DFT results

Task: estimate the HSE06 ΔSCF on r2SCAN geometries result for Ba on Hf's site next to S on O's site in monoclinic HfO2 (space group P21/c) (charge +2, on the O site with 3 Hf at 2.04 to 2.14 Å, atom: Ba with 9 O at 2.34 to 3.15 Å and 1 S at 3.14 Å, part of the defect) (remark: such values missed their lab check, which had only other elements).
Answer: Ba 3d XPS chemical shift vs. Ba on the Hf site (q = -2) 2.73 eV

Q: What does r²SCAN give for an As vacancy with added F near the interface of Al2O3 on Ga-terminated GaAs(001) (1.7 Å into the GaAs from interface 1, the upper cation-terminated (001) face of GaAs against Al2O3) (remark: one site in one model; the defect moves or rebonds away from this site; includes a wider rearrangement of the stack; a lower state of another sort isn't counted; its depth differs with its charge; not checked against measurements)?
A: The Eb vs. free F atom (EF = EV of GaAs, positive when bound) is 4.82 eV and the binding energy with respect to free atomic fluorine for a mid-gap Fermi level in GaAs (positive means favourable) is 5.24 eV.

Task: estimate the RPBE//rev-vdW-DF2 result for the H-elimination step cyclo[C(CHCHO)CHCHCHCH]* → cyclo[C(CHCO)CHCHCHCH]* + H* on an Rh(100) slab (remark: not checked against measurements).
Answer: reaction energy for separately adsorbed reactants and products 0.08 eV

Q: What does transition-state theory with Eckart tunneling on ωB97M-V//ωB97X-D3(BJ) (ωB97X-V for some structures) give for the gas-phase ligand exchange Ru(acac)2(CO)2 + BH3 → RuH(acac)(CO)2 + BH2OC(CH3)(CHC(CH3)(O)) (acac: acetylacetonate) (remark: not checked against measurements; overstated, as the saddle lies below the reactants)?
A: The log10 of the fraction of collisions leading to reaction at 100 °C (high-pressure limit) is -2.6, the log10 of the fraction of collisions leading to reaction at 200 °C (high-pressure limit) is -3.0, the log10 of the fraction of collisions leading to reaction at 300 °C (high-pressure limit) is -3.3 and the log10 of the fraction of collisions leading to reaction at 400 °C (high-pressure limit) is -3.5.

Task: estimate the PBEsol at r2SCAN's lattice result for a zinc substitutional on gallium paired with a hydrogen interstitial defect in CuAu-type In₀.₅Ga₀.₅As (In/Ga ordered on alternating (001) planes (real alloy mostly random), charge state 0, Cs symmetry).
Answer: length of the H–As bond at the defect center in a supercell of 64 lattice sites with single-k-point sampling 1.551 Å

Task: estimate the rev-vdW-DF2 result for Ni(CH2CHCH2)2 adsorbed on Ni-terminated δ-Ni2Si(100) (axes b < a < c) precovered with 4.8 I per nm² (1.05 nm² cell) (remark: close to its periodic image, so may depend on the cell's size).
Answer: net atoms-in-molecules (AIM) charge of the adsorbate -0.03 e, work-function difference between the surface with and without the adsorbate -0.44 eV and harmonic ν_max of the adsorbate 3134 1/cm

Task: estimate the PBEsol on HSE06 geometries result for a germanium substitutional on aluminum paired with a lithium substitutional on aluminum in wurtzite AlN (charge 0, spin 1/2, about Cs symmetry, nucleus: N with 4 Al at 1.89 to 1.90 Å, 2.88 Å from the atom with the most spin).
Answer: ¹⁴N Fermi contact hyperfine constant 2.34 MHz, axial part b of the ¹⁴N hyperfine interaction (A∥ = a_iso + 2b) 2.70 MHz, ¹⁴N quadrupole coupling constant e²qQ/h 0.23 MHz and local spin population from Voronoi analysis 0.051 electrons

Task: estimate the rev-vdW-DF2 result for SiH₄_ads + Cl_ads → SiH₃_ads + HCl_ads on the Si-terminated tetragonal MoSi₂(112) surface pre-covered by 8.1 chlorine atoms per square nanometre (A = 1.24 nm²) (remark: this method missed its lab check on clean surfaces' barriers; the surface itself rearranges; the layer has a lower arrangement that the search missed; the barrier may be too high, as the path starts above the reactants' lowest state; the layer rearranges into a higher form than its reference, and a lower one may exist; may include a further rebuilding of the surface).
Answer: barrier height from the separately adsorbed reactants 1.90 eV